[r2SCAN meta-GGA] MgPtSi (Pnma, #62): electrons per atom (filled shells, Pt 5d) = 9.1, band centre from the Fermi level (filled shells, Pt 5d) = -4.66 eV, electrons per atom (filled shells, Si 3p) = 3.4, band centre from the Fermi level (filled shells, Si 3p) = -4.39 eV